{"formula": "gas-phase reaction ZnMeCl → ZnCl + Me", "xc": "ωB97M(2)//PBE0-D3(BJ)", "remark": "the same calculation in ωB97M-V missed its lab check", "bond dissociation enthalpy at 298 K [kJ/mol]": 319.8}
{"formula": "gas-phase dissociative electron attachment e⁻ + Hf(EtCp)(NMe2)3 → Hf(EtCp)(NMe2)2 + NMe2⁻", "xc": "B2GP-PLYP-D3(BJ)//ωB97X-D3(BJ)", "remark": "not checked against measurements", "thermochemical threshold energy at 0 K [eV]": 3.50}
{"formula": "m-phase HfO2 (P21/c), uncompensated V_O site fraction 6.25%", "case": "Hf32O60 cell at its equilibrium lattice parameters", "xc": "r²SCAN+rVV10", "remark": "not checked against measurements", "shortest edge of the pseudocubic cell [Å]": 5.077, "middle edge of the pseudocubic cell [Å]": 5.188, "longest edge of the pseudocubic cell [Å]": 5.217}
{"formula": "amorphous indium gallium zinc oxide with an atomic ratio of In:Ga:Zn = 4:2:3", "case": "O atom (bonded to 3 In and 1 Zn; 2.42 Å from the defect) at an O vacancy (charge +2; the missing O was bonded to 2 In and 2 Zn; nearest metals In at 2.2 Å, Zn at 2.3 Å, Zn at 2.4 Å, In at 2.5 Å and In at 3.4 Å)", "xc": "r²SCAN", "remark": "such values missed their lab check; a learned potential made the glass", "quadrupole coupling C_Q of ¹⁷O [MHz]": -3.50, "field-gradient asymmetry η": 0.54}
{"formula": "C6* (chain) → 2 CCC* on Si-terminated CoSi2(111)", "case": "chain-C6: a chain of bare carbon atoms", "xc": "rev-vdW-DF2", "remark": "this method missed its lab check; the surface itself rearranges; a much lower path may exist", "activation barrier from the adsorbed reactant [eV]": 2.19}
{"formula": "a-In2O3:H_i", "case": "averaged across samples, EF at the CBM, relative to half the H2 energy", "xc": "HSE06", "remark": "a learned potential made the glass; not checked against measurements", "formation energy at the most stable site (charge +1) [eV]": -1.68, "formation energy at the most stable site (charge -1, counting only the hydride at -1) [eV]": 1.09}
{"formula": "w-AlN with 50% Sc on the cation sublattice, ordered as complete columns parallel to c", "case": "fully relaxed Al24Sc24N48 supercell, single-domain", "xc": "LDA", "piezoelectric constant e31 [C/m²]": -1.10, "piezoelectric constant e15 [C/m²]": -0.09, "piezoelectric constant e31,f of a clamped film [C/m²]": -7.38}
{"formula": "an isolated pair of neutral Ar atoms", "case": "lowest electronic state found, relative to the separate atoms", "xc": "scalar-relativistic MP2", "remark": "the same calculation in r2SCAN missed its lab check on noble gases' repulsion below 80 eV; less sure, as one determinant describes the pair poorly", "interaction energy (0.3 Å apart) [eV]": 2863.0, "interaction energy (1 Å apart) [eV]": 95.08}
{"formula": "polar o-ZrO2 with 3.12% of the cations replaced by Ba and 1.56% of the O sites left vacant as compensation", "case": "Zr31BaO63 SQS (one configuration), (111) film, in-plane strain +1% biaxial, single domain, long axis labelled 1, polarization axis labelled 3 with its sense taken from the fluorite parent", "xc": "r²SCAN+rVV10", "clamped-ion piezoelectric constant e33 [C/m²]": 0.61, "internal-strain part of the piezoelectric constant e33 [C/m²]": -2.11, "clamped-ion elastic constant C33 [GPa]": 400}
{"formula": "gaseous Os(OH)4", "case": "name: tetrahydroxoosmium", "xc": "r²SCAN-D4//ωB97X-D3(BJ)", "remark": "not checked against measurements; a ground state's spin is unsure", "vertical ionization energy [eV]": 8.61, "adiabatic ionization energy [eV]": 8.01, "vertical electron affinity [eV]": 1.64, "adiabatic electron affinity [eV]": 2.15}
{"formula": "amorphous InGaZnO4 quenched at 270 K/ps", "case": "Zn atom (bonded to 4 O; 3.28 Å from the defect) at interstitial H (charge -1; as H on metal; nearest metals Zn at 1.7 Å, In at 1.8 Å, Ga at 2.5 Å, Zn at 3.3 Å and Zn at 3.3 Å)", "xc": "r²SCAN", "remark": "such values missed their lab check; a learned potential made the glass; usually not the lowest form at this charge", "quadrupole coupling C_Q of ⁶⁷Zn [MHz]": -15.6, "field-gradient asymmetry η": 0.69}
{"formula": "gas-phase electron-impact dissociative ionization e + MoO(NH2)2 → Mo(NH2)2⁺ + O + 2e", "xc": "CCSD(T)//ωB97X-D3(BJ)", "remark": "not checked against measurements; some of this molecule's thresholds have a large triples correction; a ground state's spin is unsure", "thermochemical threshold energy at 0 K [eV]": 13.63}
{"formula": "free pair of neutral zinc and lanthanum atoms", "case": "lowest electronic state found, relative to the separated-atom limit", "xc": "scalar-relativistic PBE0", "remark": "not checked against measurements", "interaction energy (0.7 Å apart) [eV]": 769.2, "interaction energy (0.8 Å apart) [eV]": 457.2, "interaction energy (0.9 Å apart) [eV]": 275.1, "interaction energy (1 Å apart) [eV]": 171.0, "interaction energy (1.1 Å apart) [eV]": 110.4, "interaction energy (1.2 Å apart) [eV]": 73.33}
{"formula": "adsorbate-free Ta(110) surface", "case": "ordered monolayer of the phosphonic acid C6H7O3P (R-PO(OH)2 → RPO3H* + ½ H2, R = phenyl), molecular coverage 3.72 nm⁻², 2 per periodic cell", "xc": "rev-vdW-DF2", "remark": "this kind of calculation missed its lab check; such changes were mostly too negative", "change in work function on coating [eV]": -2.63}
{"formula": "a free-standing (-101) film of 8 cation layers cut from monoclinic (P21/c) ZrO2", "case": "with 1 HF taken up on each face per 35 Å² cell", "xc": "r²SCAN+rVV10", "remark": "the same calculation in HSE06 missed its lab check; sensitive to the arrangement of H; the k-mesh can miss a band edge", "ionisation energy (from the bulk band edge, mean of both faces) [eV]": 7.62}
{"formula": "intermediate in the aqueous cleavage of the Si-O bond of Si(CH3)3-OSi(OH)3 (a cluster model of a silylated oxide or low-k film) by F⁻", "case": "3 further explicit waters, etchant at 1 mol/L, associative path; at this point: adduct", "xc": "ωB97M-V/SMD//B3LYP-D4", "Si-O Wiberg bond order (bond to the leaving group)": 0.38, "intrinsic atomic orbital charge on the central Si [e]": 1.58, "intrinsic atomic orbital charge on the leaving O [e]": -1.03, "Si-F Wiberg bond order (new bond)": 0.41}
{"formula": "HfSiW", "sg": "Pnma, #62", "case": "r2SCAN cell and atomic positions, with c > a > b", "xc": "LAK + Boltzmann transport with a constant mean free path", "remark": "the same calculation in r2SCAN missed its lab check; a component's sign depends on the scattering that is assumed", "ordinary weak-field Hall coefficient at 295 K (negative if electron-like) (field along a) [×10⁻¹⁰ m³/C]": -0.295, "ordinary weak-field Hall coefficient at 295 K (negative if electron-like) (field along b) [×10⁻¹⁰ m³/C]": -3.44, "ordinary weak-field Hall coefficient at 295 K (negative if electron-like) (field along c) [×10⁻¹⁰ m³/C]": 0.244, "ordinary weak-field Hall coefficient at 295 K (negative if electron-like) (averaged over directions) [×10⁻¹⁰ m³/C]": -1.16}
{"formula": "gas-phase dissociation WO2(OEt)2 → WO(OEt)2 + O", "xc": "ωB97M-V//ωB97X-D3(BJ)", "remark": "not checked against measurements", "bond dissociation energy at 0 K [eV]": 6.75}
{"formula": "gas-phase reaction BH2N(C(CH3)(NCH(CH3)2))(CH(CH3)2) → CH3CH(CH3)NC(CH3)NC(CH3)CH3 + BH3", "xc": "r²SCAN+rVV10//PBE0-D3(BJ)", "remark": "not checked against measurements", "reaction enthalpy at 298 K [kJ/mol]": 244.0}
{"formula": "polar orthorhombic (Pca21) ZrO2 with Y on 6.25% of the cation sites and Nb on 6.25% of the cation sites", "case": "(001) film at -2% biaxial strain, one quasi-random Zr28Y2Nb2O64 cell, uniform polarization reversal with the polar and spacer layers swapping roles", "xc": "r²SCAN+rVV10", "mean travel of the anions relative to the cations [Å]": 0.608, "effective charge of an anion over its travel [e]": -2.05}
{"formula": "HfZrO4", "sg": "P21", "case": "H on O's site, an ordered alloy, on the 2a site with 2 Zr + 1 Hf + 1 O neighbours at a mean 2.21 Å", "xc": "DD-RSH-CAM", "remark": "the carriers may be the host's own; a charge may not be stable; this method missed its lab check", "transition level above valence band (+1/0) [eV]": 5.66, "transition level below conduction band (+1/0) [eV]": 1.08, "transition level above valence band (0/-1) [eV]": 5.67, "transition level below conduction band (0/-1) [eV]": 1.07}
{"formula": "first transition state in the aqueous cleavage of the Si-N bond of Si(NH2)2F-NHSiH3 (a cluster model of silicon nitride) by water", "case": "1 further explicit water, in pure water, associative path; at this point: Si-O forms and 2 H transfers", "xc": "B3LYP-D4/C-PCM", "Si-N distance (bond to the leaving group) [Å]": 1.724, "magnitude of the imaginary frequency [cm-1]": 1090, "Si-O distance (forming bond) [Å]": 2.015, "angle between the forming bond and the bond to the leaving group [degrees]": 85}
{"formula": "free pair of neutral helium and gallium atoms", "case": "lowest electronic state found, relative to the separated-atom limit", "xc": "scalar-relativistic CCSD(T)", "remark": "not checked against measurements", "interaction energy (0.07 Å apart) [eV]": 7600.0, "interaction energy (0.1 Å apart) [eV]": 4460.7, "interaction energy (0.125 Å apart) [eV]": 3119.8, "interaction energy (0.15 Å apart) [eV]": 2281.1, "interaction energy (0.2 Å apart) [eV]": 1312.9, "interaction energy (0.25 Å apart) [eV]": 806.4}
{"formula": "free pair of neutral beryllium and yttrium atoms", "case": "lowest electronic state found, relative to the separated-atom limit", "xc": "scalar-relativistic LDA", "remark": "not checked against measurements", "interaction energy (0.35 Å apart) [eV]": 974.6, "interaction energy (0.4 Å apart) [eV]": 697.1, "interaction energy (0.45 Å apart) [eV]": 507.5, "interaction energy (0.5 Å apart) [eV]": 377.2, "interaction energy (0.6 Å apart) [eV]": 221.8, "interaction energy (0.7 Å apart) [eV]": 139.1}
{"formula": "alpha-quartz SiO2", "sg": "P3221", "case": "As on Si's site, net spin 1 μB at charge 0 and 0 μB at charge -1", "xc": "r²SCAN", "remark": "one charge is never the lowest (negative U); such energies were too low in their lab check", "vertical emission energy if radiative (electron capture at charge 0) [eV]": 1.39, "vertical photoionization energy (electron release from charge -1) [eV]": 4.61, "vertical emission energy if radiative (hole capture at charge -1) [eV]": 2.00, "vertical photoionization energy (hole release from charge 0) [eV]": 5.21}
{"formula": "CH3CH(CH3)C(CH3)CH3(ads) → CH3C(CH3)C(CH3)CH3(ads) + H(ads) on the Ru(10-15) surface", "xc": "RPBE//rev-vdW-DF2", "activation barrier from the adsorbed reactant [eV]": 0.07}
{"formula": "OH-covered Cu2O(100) (5.6 bridging OH per nm²), a model for native Cu oxide", "case": "reaction Ru(EtCp)2 → C14H17Ru* + H* (by C-H scission, and then H2O leaves to the gas; Ru(EtCp)2 = bis(ethylcyclopentadienyl)ruthenium) at a full inhibitor layer of bis(dimethylamino)dimethylsilane (bound by SiMe2(NMe2)2 + H* → SiC4H12N* + C2H7N; 1.4 per nm²), at a gas pressure of 10 Pa, in a 1.43 nm² simulation cell", "xc": "transition-state theory on rev-vdW-DF2//r²SCAN+rVV10", "remark": "not checked against measurements; with estimated vibrations", "log10 of the net rate per site in s⁻¹, ignoring competing reactions (150 °C)": -12.4, "log10 of the net rate per site in s⁻¹, ignoring competing reactions (250 °C)": -10.0, "log10 of the net rate per site in s⁻¹, ignoring competing reactions (350 °C)": -8.6}
{"formula": "beta-Ga2O3", "sg": "C2/m", "case": "Cr on Ga's site, charge +2, spin 1/2, on the Ga site with 4 O at a mean 1.84 Å, about Cs symmetry, nucleus: Ga with 6 O at 1.90 to 2.14 Å, 3.33 Å from the atom with the most spin", "xc": "HSE06", "quadrupole coupling eQVzz/h of ⁶⁹Ga [MHz]": -11.2, "field-gradient asymmetry η": 0.67, "net spin on the atom (in its Voronoi cell) [electrons]": 0.002, "net s spin on the atom (in its PAW sphere) [electrons]": 0.001, "net p spin on the atom (in its PAW sphere) [electrons]": 0.001}
{"formula": "ZrO2/SiO2/Si(001)", "case": "O atom (bonded to 2 Si at 1.66 to 1.69 Å and 1 Zr at 2.49 Å; 0.6 Å into the amorphous SiO2 from the SiO2/ZrO2 interface nearest the channel's lower face) in a stack", "xc": "HSE06 ΔSCF", "remark": "atoms' shifts narrowly missed their lab check; one small model of the interface", "core-level O 1s binding-energy shift (relative to the mean line inside the amorphous SiO2 on the channel's upper face) [eV]": 0.53}
{"formula": "reaction of the HF2⁻ anion with Y(OH)2(H2O)–OY(OH)2(H2O) (model compound for Y2O3) that cleaves the Y–O linkage in water", "case": "3 additional explicit water molecules, 1 M etchant, pathway in which the metal first binds the incoming group", "xc": "LC-ωPBE-D3(BJ)/SMD//B3LYP-D4", "remark": "this method missed its lab check; includes the metal's uptake of water; the metal may hold too few waters; forms with a further bridge, which can be much lower, were left out", "Gibbs energy of the product complex relative to the separated reactants (25 °C) [kJ/mol]": -85.4}
{"formula": "amorphous indium gallium zinc oxide with an atomic ratio of In:Ga:Zn = 1:4:1", "case": "O atom (neighbours Ga at 1.95 Å (which has 5 O), Ga at 1.99 Å (5 O), Ga at 2.01 Å (5 O), Ga at 2.08 Å (6 O)), undefected host, quenched structure no. 2", "xc": "LAK ΔSCF on r²SCAN geometries", "remark": "not checked against measurements; a learned potential made the glass", "core-level O 1s binding-energy shift (relative to its element's mean in the defect-free film) [eV]": 0.23}
{"formula": "GaLiMg2", "sg": "Fm-3m, #225", "case": "r2SCAN lattice parameters and atomic positions", "xc": "PBEsol + Boltzmann transport with a constant mean free path", "remark": "the same calculation in r2SCAN missed its lab check", "ordinary weak-field Hall coefficient at 295 K (negative if electron-like) [×10⁻¹⁰ m³/C]": -0.527}